crystal; case; theory; remark; Si(attacked)–H(leaving) distance [angstrom]; distance between the attacked Si and the attacking H of the molecule [angstrom]; internuclear distance r between the attacking and transferred H atoms of the molecule [angstrom]; separation between the leaving and transferred hydrogen atoms [angstrom]
a-SiCN:H with 39 at.% H (modeled as Si36N22C28H54); reaction Si-H + H2 → Si-H + H2 of one molecule with one Si-H bond, at one 1.49 Å bond picked for a low transition state, with the attacked Si bonded to 1 H, 2 N and 1 C, and the leaving H to 1 Si, at the transition state; r2SCAN+rVV10; "the glass is a bond-switching model; other bonds change too"; 2.62; 2.35; 2.03; 0.76